Relaxed structures from a DFT study of these cases:
- a Si vacancy with added 4 H near the interface of pseudomorphic Si0.5Ge0.5 on Si(001)
- a Si vacancy near the interface of pseudomorphic Si0.5Ge0.5 on Si(001)

They can include metastable forms and reference structures, such as a clean host or a free molecule. Learned potentials proposed many of the starting structures, and made any amorphous part.

A periodic cell (Ge60H4Si179), relaxed in HSE06:
243
Lattice="12.174 0 0 0 12.174 0 0 0 33.1968" pbc="T T T"
Ge 7.907 0.597 0.695
Si 11.59 1.819 0.68
Si 3.043 3.022 0.737
Si 6.671 4.267 0.677
Ge 10.342 5.472 0.672
Ge 1.832 6.67 0.721
Si 5.463 7.97 0.692
Ge 9.114 9.165 0.707
Ge 0.627 10.311 0.707
Si 4.267 11.574 0.731
Ge 0.024 0.022 2.115
Si 3.652 1.208 2.114
Ge 7.247 2.454 2.112
Ge 10.996 3.629 2.102
Si 2.412 4.816 2.115
Ge 6.072 6.113 2.054
Ge 9.785 7.319 2.133
Si 1.227 8.497 2.128
Si 4.892 9.766 2.099
Si 8.476 10.963 2.13
Si 1.864 0.617 3.515
Si 5.441 1.791 3.518
Ge 9.125 3.043 3.522
Si 0.625 4.259 3.521
Ge 4.227 5.477 3.5
Ge 7.896 6.732 3.527
Si 11.636 7.879 3.519
Ge 3.056 9.152 3.509
Si 6.679 10.365 3.511
Ge 10.315 11.558 3.509
Si 6.078 -0.001 4.897
Ge 1.222 2.429 4.942
Ge 4.859 3.62 4.941
Si 0.024 6.066 4.886
Si 3.645 7.308 4.899
Si 7.282 8.567 4.894
Ge 10.992 9.701 4.905
Si 2.467 11.009 4.902
Ge 9.721 1.213 4.992
Ge 8.494 4.875 4.963
Si 7.843 0.618 6.324
Si 6.683 4.219 6.35
Ge 10.393 5.479 6.343
Ge 1.843 6.662 6.309
Ge 5.472 7.905 6.286
Ge 9.119 9.091 6.318
Ge 0.644 10.424 6.329
Si 4.265 11.6 6.272
Si 11.574 1.816 6.372
Si 3.035 3.058 6.362
Ge 3.656 1.217 7.739
Si 7.258 2.415 7.71
Si 10.991 3.627 7.719
Si 2.463 4.851 7.742
Ge 6.082 6.052 7.746
Ge 1.202 8.528 7.73
Ge 4.851 9.781 7.694
Ge 8.548 10.99 7.717
Si 0.005 0.041 7.779
Si 9.717 7.28 7.752
Si 5.483 1.867 9.14
Ge 9.125 3.017 9.066
Ge 0.629 4.239 9.149
Si 4.246 5.441 9.141
Si 7.921 6.695 9.116
Ge 6.699 10.372 9.145
Si 10.38 11.55 9.133
Si 1.818 0.621 9.15
Ge 11.525 7.907 9.171
Ge 3.035 9.154 9.172
Ge 9.733 1.185 10.539
Si 4.832 3.641 10.527
Ge 8.515 4.871 10.507
Si 0.038 6.081 10.548
Si 10.913 9.756 10.543
Si 2.401 11.003 10.526
Ge 6.107 0.066 10.571
Si 1.265 2.413 10.559
Ge 3.665 7.262 10.569
Ge 7.314 8.499 10.557
Si 3.05 3.042 11.942
Ge 6.666 4.221 11.944
Ge 10.374 5.5 11.929
Si 1.828 6.632 11.949
Si 9.124 9.189 11.949
Ge 0.584 10.367 11.922
Ge 4.213 11.606 11.943
Si 7.936 0.623 12.002
Ge 11.599 1.811 11.954
Si 5.493 7.882 11.96
Si 3.647 1.261 13.345
Si 2.429 4.837 13.341
Ge 1.228 8.482 13.315
Ge 4.887 9.727 13.329
Si 8.562 10.985 13.347
Si 7.333 2.426 13.369
Ge 10.963 3.666 13.39
Ge 6.058 6.075 13.403
Ge 9.691 7.345 13.353
Si 12.151 12.157 13.368
Ge 1.816 0.625 14.722
Si 10.357 11.562 14.745
Ge 5.483 1.831 14.77
Si 9.105 3.083 14.756
Si 0.638 4.275 14.751
Si 4.205 5.43 14.766
Si 7.908 6.667 14.783
Ge 11.557 7.942 14.776
Ge 3.063 9.074 14.781
Ge 6.736 10.381 14.756
Ge 9.738 1.245 16.129
Si 6.089 0.002 16.186
Ge 1.224 2.47 16.186
Si 4.866 3.67 16.172
Si 8.513 4.869 16.16
Ge 0.006 6.068 16.185
Si 3.635 7.218 16.158
Ge 7.311 8.498 16.183
Si 10.964 9.778 16.155
Ge 2.429 10.961 16.174
Si 7.907 0.636 17.527
Si 6.691 4.272 17.534
Si 5.428 7.85 17.514
Si 9.186 9.124 17.529
Si 4.269 11.587 17.545
Si 11.56 1.836 17.571
Si 3.081 3.059 17.57
Si 10.318 5.456 17.556
Si 1.84 6.694 17.578
Si 0.581 10.356 17.564
Si 4.712 9.666 18.801
Si 8.675 11.011 18.809
Si 0.028 0.02 18.927
Si 3.676 1.23 18.929
Si 7.305 2.449 18.91
Si 10.946 3.651 18.93
Si 2.441 4.871 18.936
Si 6.077 6.08 18.922
Si 9.737 7.296 18.914
Si 1.178 8.516 18.92
H 5.878 9.966 19.645
H 7.544 10.618 19.66
Si 1.847 0.628 20.282
Si 5.473 1.897 20.291
Si 9.129 3.028 20.287
Si 0.606 4.261 20.283
Si 4.253 5.501 20.295
Si 7.92 6.656 20.276
Si 11.549 7.892 20.286
Si 2.986 9.132 20.284
Si 10.395 11.579 20.289
H 6.379 11.207 20.883
H 6.991 9.53 20.954
Si 9.738 1.211 21.65
Si 1.216 2.441 21.647
Si 8.528 4.846 21.646
Si 3.645 7.323 21.647
Si 10.956 9.728 21.642
Si 2.43 10.973 21.646
Si 4.859 3.695 21.66
Si 0.001 6.081 21.652
Si 6.031 0.163 21.756
Si 7.359 8.367 21.773
Si 7.927 0.632 23.044
Si 11.563 1.827 23.008
Si 3.037 3.052 23.013
Si 6.698 4.266 23.018
Si 10.349 5.473 23.011
Si 1.826 6.699 23.01
Si 5.459 7.886 23.048
Si 0.605 10.35 23.004
Si 4.227 11.588 23.043
Si 9.168 9.108 23.052
Si 12.166 0 24.368
Si 3.626 1.234 24.394
Si 7.314 2.452 24.394
Si 10.957 3.651 24.373
Si 2.432 4.874 24.374
Si 6.076 6.07 24.401
Si 9.767 7.288 24.4
Si 1.218 8.526 24.368
Si 4.872 9.746 24.371
Si 8.519 10.951 24.376
Si 1.806 0.619 25.742
Si 5.475 1.828 25.732
Si 9.137 3.055 25.747
Si 0.606 4.266 25.733
Si 4.252 5.463 25.748
Si 7.917 6.694 25.738
Si 11.583 7.91 25.75
Si 3.044 9.134 25.725
Si 6.694 10.347 25.734
Si 10.344 11.567 25.732
Si 6.083 0.001 27.087
Si 9.739 1.219 27.096
Si 1.208 2.444 27.099
Si 4.867 3.643 27.103
Si 8.525 4.873 27.105
Si 0.009 6.087 27.105
Si 3.648 7.305 27.086
Si 7.304 8.521 27.091
Si 10.956 9.742 27.094
Si 2.432 10.96 27.083
Si 7.907 0.609 28.447
Si 5.475 7.906 28.441
Si 0.611 10.354 28.445
Si 4.257 11.566 28.442
Si 11.563 1.831 28.456
Si 3.04 3.042 28.456
Si 6.696 4.255 28.456
Si 10.351 5.482 28.459
Si 1.833 6.7 28.458
Si 9.127 9.134 28.451
Si 0.012 0.005 29.808
Si 3.648 1.214 29.807
Si 7.298 2.427 29.815
Si 10.957 3.653 29.816
Si 2.443 4.873 29.812
Si 6.079 6.082 29.805
Si 9.731 7.307 29.81
Si 1.218 8.533 29.806
Si 4.867 9.734 29.791
Si 8.518 10.963 29.808
Si 1.836 0.604 31.179
Si 5.464 1.827 31.172
Si 9.129 3.037 31.166
Si 0.621 4.255 31.164
Si 4.262 5.479 31.18
Si 7.898 6.697 31.163
Si 11.561 7.921 31.153
Si 3.05 9.135 31.162
Si 6.682 10.349 31.154
Si 10.355 11.574 31.153
Si 9.768 1.221 32.522
Si 1.238 2.435 32.537
Si 4.846 3.646 32.543
Si 8.482 4.855 32.508
Si 0.006 6.092 32.489
Si 3.668 7.32 32.525
Si 7.276 8.525 32.514
Si 10.955 9.749 32.501
Si 2.474 10.957 32.534
Si 6.054 12.163 32.517
